Simulation summary

Compound; Space group; Case; Functional; Remark; Electron effective mass m* [m0]
α-NaAlO2; -; uniaxial strain ε = +0.5% along [1-100]; revPBE; -; 0.39
GeTiO4; #113; +1.6% (001) biaxial strain; GLLB-SC; doubtful: the differences between the cells may be largely numerical noise or rounding; 2.01
PbSrHfSnO6; #47; 9 GPa; vdW-DF-cx; doubtful; 0.51
SrTaSbO6; #216; -; PBE; -; 0.37
Mg2ZnO3; #164; -0.5% (11-20) biaxial strain; WC; -; 0.31
Y2InGaO6; P-6m2; +2% biaxial strain in the (0001) plane; WC; -; 0.38
MgBe2H6; #21; -; mBJ; doubtful; 0.87
Y3BiO4Se2; Amm2; +0.5% biaxial strain in the (010) plane; LDA; -; 0.98